Computed values

Within r2SCAN, Ba2 O7 Sr1 Zr2 (space group I4/mmm) is found to have an energy separation ΔE to the next valence band of 0.00 eV.
Within r2SCAN+rVV10, Na5AuCl4 (space group I4/mmm) is found to have an energy separation ΔE to the next valence band of 1.62 eV.
Within r2SCAN+rVV10, Na4Dy3TmSe8 (space group R-3m) is found to have an energy separation ΔE to the next valence band of 0.00 eV.
Within r2SCAN+rVV10, Ca2 Cl7 Cs2 In1 (space group I4/mmm) is found to have an energy separation ΔE to the next valence band of 0.20 eV.
O8 Ra2 Sr1 V2 (space group R3m) was studied in r2SCAN, where its energy separation ΔE to the next valence band equals 0.00 eV.
C$_{13}$H$_{12}$F$_3$IN$_2$ (space group P$\bar{1}$) was studied in r2SCAN+rVV10, where its energy separation ΔE to the next valence band equals 0.06 eV.
Within r2SCAN+rVV10, CaCuScTe3 (space group P21/m) is found to have an energy separation ΔE to the next valence band of 0.14 eV.
Within r2SCAN+rVV10, Br6 Cs1 In2 Y1 (space group R3) is found to have an energy separation ΔE to the next valence band of 0.58 eV.
NASICON-type KSn$_2$(PO$_4$)$_3$ was studied in r2SCAN, where its energy separation ΔE to the next valence band equals 0.00 eV.
Within r2SCAN, K1 O5 Sb3 (space group P2$_1$/c) is found to have an energy separation ΔE to the next valence band of 0.08 eV.
Within r2SCAN+rVV10, C$_{14}$H$_{18}$N$_4$ (space group Pc) is found to have an energy separation ΔE to the next valence band of 0.00 eV.
Al1 La3 Mg1 Te7 (space group P6$_3$) was studied in r2SCAN+rVV10, where its energy separation ΔE to the next valence band equals 0.00 eV.